Computed values

compound  case  method  remark  germanium-73 quadrupole coupling constant (QCC) [MHz]  η
quartz-type germanium dioxide  Hf replacing Ge (Hf_Ge), charge +1, spin 1/2, about C1 symmetry, nucleus: Ge with 4 O at 1.72 to 1.74 Å, 4.33 Å from the atom with the most spin  HSE06  the sign means little, as η is near 1  -10.9  0.92